Computed values

TiSrO2 (R-3) | r2SCAN+U | net spin moment 0.0 μB per atom
GaFeCu2S4 (P2221) | r2SCAN | net spin moment 0.0 μB per atom
RuPtCu2O5 (P-1) | r2SCAN | net spin moment 0.0 μB per atom
TiMgN2 (R-3m) | r2SCAN | net spin moment 0.0 μB per atom
RaAt2 (Fm-3m) | r2SCAN | net spin moment 0.0 μB per atom
AuCuNiSe (Pmm2) | r2SCAN+rVV10 | net spin moment 0.0 μB per atom
HgF2 (Cmce) | r2SCAN | net spin moment 0.0 μB per atom
InW2N5 (P-3) | r2SCAN | net spin moment 0.0 μB per atom
CuInO5As (Pnnm) | r2SCAN+rVV10 | net spin moment 0.0 μB per atom
Mn3ScSi (Pm) | r2SCAN | net spin moment 0.1 μB per atom
Al2CuSiTe6 (P21) | r2SCAN+rVV10 | net spin moment 0.0 μB per atom
CrMg2H8 (I-42m) | r2SCAN | net spin moment 0.0 μB per atom